{"formula": "monolayer NbOF2 in the NbOI2 structure", "case": "relaxed from a polar start", "xc": "DFT-LDA", "remark": "not checked against measurements; rough, as the gap is nearly or fully closed; it has no polar well; another form is lower than the polar one", "valence-band maximum (VBM) vs. vacuum above the slab [eV]": -6.245, "conduction band edge Ec relative to the vacuum level on the upper side [eV]": -6.150}
{"formula": "4-layer GaS with AbbA BccB CaaC AccA stacking", "case": "sites lettered from the bottom, anions in capitals", "xc": "rev-vdW-DF2", "remark": "not checked against measurements", "valence-band maximum (VBM) vs. vacuum above the slab [eV]": -5.935, "conduction band edge Ec relative to the vacuum level on the upper side [eV]": -4.184}
{"formula": "single ZrS2 sheet placed on a single polar sheet of CuBiP2S6", "case": "√3×√3 on 1×1 cells, rotated by 30°, the polar layer strained to fit, the polar layer's dipole away from ZrS2, which lies on its side without the Cu", "xc": "optB86b-vdW", "remark": "not checked against measurements", "valence-band maximum (VBM) vs. vacuum above the slab [eV]": -6.431, "conduction band edge Ec relative to the vacuum level on the upper side [eV]": -5.455}
{"formula": "a parallel bilayer of CdI2 in AbC AbC stacking", "case": "sites lettered from the bottom, anions in capitals", "xc": "optB86b-vdW", "remark": "not checked against measurements", "valence-band maximum (VBM) vs. vacuum above the slab [eV]": -6.357, "conduction band edge Ec relative to the vacuum level on the upper side [eV]": -4.086}
{"formula": "6-layer stack of BN in Ab Ca Ab Ca Ab Bc stacking", "case": "sites lettered from the bottom, anions in capitals", "xc": "rev-vdW-DF2 with spin-orbit coupling", "remark": "not checked against measurements", "VBM at K relative to the vacuum level above [eV]": -5.805, "fraction of the VBM state localized on layer 1 from the bottom [%]": 0.00, "fraction of the VBM state localized on layer 2 from the bottom [%]": 55, "fraction of the VBM state localized on layer 3 from the bottom [%]": 0.00, "fraction of the VBM state localized on layer 4 from the bottom [%]": 44, "fraction of the VBM state localized on layer 5 from the bottom [%]": 0.00}
{"formula": "a bilayer of PtSSe (Se-Pt-S from the bottom) on HfS2 in AbC BcA stacking", "case": "sites lettered from the bottom, anions in capitals, strained to a common lattice", "xc": "rev-vdW-DF2", "remark": "not checked against measurements", "valence-band maximum (VBM) vs. vacuum above the slab [eV]": -6.558, "conduction band edge Ec relative to the vacuum level on the upper side [eV]": -6.012}
{"formula": "single-layer SnS-type Pb2STe with upper Pb/S and lower Pb/Te atoms", "case": "relaxed from a polar start", "xc": "DFT (r2SCAN)", "remark": "not checked against measurements", "valence-band maximum (VBM) vs. vacuum above the slab [eV]": -4.303, "conduction band edge Ec relative to the vacuum level on the upper side [eV]": -2.932}
{"formula": "CuLaP2S6 monolayer with the CuInP2S6 prototype structure", "case": "relaxed from a polar start, dipole pointing down", "xc": "HSE06 on r2SCAN+rVV10 geometries", "remark": "not checked against measurements; another form is lower than the polar one", "energy of the valence band top at the Gamma point measured from the vacuum level above [eV]": -6.899, "energy of the conduction band bottom at K with the top-side vacuum level set to zero [eV]": -3.816}
{"formula": "bilayer of α-In2Se3-type Al2Te3 (fourfold side up) on α-In2Se3-type Al2Te3 (fourfold side down) in AbBcA BcAaB stacking", "case": "sites lettered from the bottom, anions in capitals", "xc": "r2SCAN+rVV10", "remark": "not checked against measurements", "valence-band maximum (VBM) aligned to the vacuum above the slab (at a fraction 0.30 of the Γ→M line) [eV]": -4.401, "fraction of the VBM state localized on layer 1 from the bottom [%]": 50, "fraction of the VBM state localized on layer 2 from the bottom [%]": 50, "conduction band edge at a fraction 0.87 of the Γ→M path, referenced to the vacuum level above the slab [eV]": -3.324, "layer-resolved CBM weight (layer 1, numbered bottom to top) [%]": 50, "layer-resolved CBM weight (layer 2, numbered bottom to top) [%]": 50}
{"formula": "a parallel bilayer of CdI2-type ZnI2 in AbC AbC stacking", "case": "sites lettered from the bottom, anions in capitals", "xc": "DFT-LDA", "remark": "not checked against measurements", "valence-band maximum (VBM) vs. vacuum above the slab [eV]": -6.028, "conduction band edge Ec relative to the vacuum level on the upper side [eV]": -4.286}
{"formula": "3-layer stack of α-In2Se3-type In2S3 (fourfold side down) in AbBcA BaAcB AbBcA stacking", "case": "sites lettered from the bottom, anions in capitals", "xc": "optB86b-vdW", "remark": "not checked against measurements; rough, as the gap is nearly or fully closed", "valence-band maximum (VBM) vs. vacuum above the slab [eV]": -7.162, "conduction band edge Ec relative to the vacuum level on the upper side [eV]": -7.205}
{"formula": "a bilayer of GaSe-type GaInS2 (S-Ga-In-S from the bottom) on HfSe2 in AbC AccA stacking", "case": "sites lettered from the bottom, anions in capitals, strained to a common lattice", "xc": "rev-vdW-DF2 with spin-orbit coupling", "remark": "not checked against measurements", "energy of the valence band top at the Gamma point measured from the vacuum level above [eV]": -5.808, "fraction of the VBM state localized on layer 1 from the bottom [%]": 100, "fraction of the VBM state localized on layer 2 from the bottom [%]": 0.00, "conduction band edge at M with respect to the vacuum level above the slab [eV]": -5.509, "layer-resolved CBM weight (layer 1, numbered bottom to top) [%]": 99, "layer-resolved CBM weight (layer 2, numbered bottom to top) [%]": 1}
{"formula": "6L WSe2 stack with AbA BcB CaC BcB CaC BcB stacking", "case": "sites lettered from the bottom, anions in capitals", "xc": "r2SCAN+rVV10", "remark": "not checked against measurements", "energy of the valence band top at the Gamma point measured from the vacuum level above [eV]": -5.029, "fraction of the VBM state localized on layer 1 from the bottom [%]": 2, "fraction of the VBM state localized on layer 2 from the bottom [%]": 13, "fraction of the VBM state localized on layer 3 from the bottom [%]": 31, "fraction of the VBM state localized on layer 4 from the bottom [%]": 30, "fraction of the VBM state localized on layer 5 from the bottom [%]": 20}
{"formula": "an antiparallel bilayer of CdI2-type ZnCl2 on HfS2 in AbC AcB stacking", "case": "sites lettered from the bottom, anions in capitals, strained to a common lattice", "xc": "rev-vdW-DF2", "remark": "not checked against measurements", "valence-band maximum (VBM) vs. vacuum above the slab [eV]": -6.378, "conduction band edge Ec relative to the vacuum level on the upper side [eV]": -5.285}
{"formula": "SnSSe stacked AbC BaC on a SnSe2 layer, its S side down and Se side up (S-Sn-Se)", "case": "sites lettered from the bottom, anions in capitals, strained to a common lattice", "xc": "r2SCAN+rVV10", "remark": "not checked against measurements", "valence-band maximum (VBM) aligned to the vacuum above the slab (at a fraction 0.24 of the Γ→M line) [eV]": -6.028, "fraction of the VBM state localized on layer 1 from the bottom [%]": 99, "fraction of the VBM state localized on layer 2 from the bottom [%]": 1, "conduction band edge at M with respect to the vacuum level above the slab [eV]": -5.173, "layer-resolved CBM weight (layer 1, numbered bottom to top) [%]": 30, "layer-resolved CBM weight (layer 2, numbered bottom to top) [%]": 70}
{"formula": "a bilayer of MoSSe (Se-Mo-S from the bottom) on MoSSe (S-Mo-Se from the bottom) in AbA BcB stacking", "case": "at +4% biaxial strain, sites lettered from the bottom, anions in capitals", "xc": "DFT-LDA", "remark": "not checked against measurements", "valence-band maximum (VBM) vs. vacuum above the slab [eV]": -5.795, "conduction band edge Ec relative to the vacuum level on the upper side [eV]": -5.153}
{"formula": "bilayer of WSiGeN4 (N-Si-N-W-N-Ge-N from the bottom) in AbBcBbA CbBaBbC stacking", "case": "sites lettered from the bottom, anions in capitals", "xc": "optB86b-vdW", "remark": "not checked against measurements", "valence-band maximum (VBM) vs. vacuum above the slab [eV]": -5.677, "conduction band edge Ec relative to the vacuum level on the upper side [eV]": -4.475}
{"formula": "AP-stacked bilayer of GaSe-structured AlTe with the AbbA BaaB stacking sequence", "case": "sites lettered from the bottom, anions in capitals", "xc": "r2SCAN+rVV10", "remark": "not checked against measurements", "highest valence-band energy minus the top-side vacuum energy, at 0.12 of the way from the Γ point to the K point [eV]": -5.253, "fraction of the VBM state localized on layer 1 from the bottom [%]": 50, "fraction of the VBM state localized on layer 2 from the bottom [%]": 50, "energy of the conduction band bottom at K with the top-side vacuum level set to zero [eV]": -3.645, "layer-resolved CBM weight (layer 1, numbered bottom to top) [%]": 50, "layer-resolved CBM weight (layer 2, numbered bottom to top) [%]": 50}
{"formula": "an α-In2Se3-type monolayer of GaInSSe2 (Se-Ga-S-In-Se from the bottom)", "case": "the polar form is the one with its fourfold metal below, in the reversed form with its fourfold metal above, on the polar form's lattice", "xc": "DFT (r2SCAN)", "remark": "not checked against measurements", "valence-band maximum (VBM) vs. vacuum above the slab [eV]": -5.656, "conduction band edge Ec relative to the vacuum level on the upper side [eV]": -3.794}
{"formula": "anti-aligned MgBr2-on-GaSe bilayer in the AbbA BaC registry", "case": "sites lettered from the bottom, anions in capitals, strained to a common lattice", "xc": "rev-vdW-DF2", "remark": "not checked against measurements", "valence-band maximum (VBM) vs. vacuum above the slab [eV]": -5.851, "conduction band edge Ec relative to the vacuum level on the upper side [eV]": -4.086}
{"formula": "bilayer of GaSe-type GaInS2 (S-Ga-In-S from the bottom) on GaSe in AbbA CaaC stacking", "case": "sites lettered from the bottom, anions in capitals, strained to a common lattice", "xc": "rev-vdW-DF2", "remark": "not checked against measurements", "valence-band maximum (VBM) vs. vacuum above the slab [eV]": -6.179, "conduction band edge Ec relative to the vacuum level on the upper side [eV]": -4.945}
{"formula": "bilayer of BiTeBr (Br-Bi-Te from the bottom) on BiTeBr (Te-Bi-Br from the bottom) in AbC AcB stacking", "case": "sites lettered from the bottom, anions in capitals", "xc": "optB86b-vdW", "remark": "not checked against measurements", "valence-band maximum (VBM) vs. vacuum above the slab [eV]": -5.795, "conduction band edge Ec relative to the vacuum level on the upper side [eV]": -4.236}
{"formula": "bilayer of GaSe-type GaInS2 (S-In-Ga-S from the bottom) on SnS2 in AbC BccB stacking", "case": "sites lettered from the bottom, anions in capitals, strained to a common lattice", "xc": "DFT-LDA", "remark": "not checked against measurements", "valence-band maximum (VBM) vs. vacuum above the slab [eV]": -6.172, "conduction band edge Ec relative to the vacuum level on the upper side [eV]": -5.054}
{"formula": "AbC BcA-stacked parallel CdCl2-on-ZrSe2 heterobilayer", "case": "sites lettered from the bottom, anions in capitals, strained to a common lattice", "xc": "rev-vdW-DF2", "remark": "not checked against measurements", "valence-band maximum (VBM) vs. vacuum above the slab [eV]": -5.770, "conduction band edge Ec relative to the vacuum level on the upper side [eV]": -5.296}